Simulation summary

TASK run on interstitial O near the interface of amorphous Al2O3 on amorphous InGaZnO4, 0.5 Å into the amorphous InGaZnO4 from interface 2, bonded to 1 O + 1 Zn at charge +2, bonded to 1 Al + 2 In + 1 Zn at charge -2 (remark: one site in one model; a metastable level in HSE06; the glass itself may hold the carrier; not converged with the cell's size; its depth differs with its charge; the same calculation in HSE06 missed its lab check) finished: defect level (0/-1) above EV of a-InGaZnO4 = 0.49 eV
TASK run on V_O defect in the interface region of a-SiO2 on a-InGaZnO4, interface model 2, 1.2 Å into the amorphous InGaZnO4 from interface 1 (remark: one site in one model; one charge is only metastable; the glass itself may hold the carrier; the defect moves or rebonds away from this site; a lower state of another sort isn't counted; an unsure charge correction; a lower structure may be missing; the same calculation in HSE06 missed its lab check) finished: defect level (+2/0) above EV of a-InGaZnO4 = 2.64 eV
TASK run on Fe_Ga point defect close to the interface of amorphous HfO2 on amorphous InGaZnO4, 2.9 Å into the amorphous InGaZnO4 from interface 1 (remark: one site in one model) finished: defect level (+1/0) above EV of a-InGaZnO4 = 0.62 eV